First-principles data

According to DFT-r2SCAN, Mg2FeRh4Sn (No. 123) has a bandgap calculated with spin–orbit coupling (SOC) of 0.00 eV.
At the DFT-r2SCAN level, Hf4BiAsP2 (No. 187) shows a bandgap calculated with spin–orbit coupling (SOC) of 0.00 eV.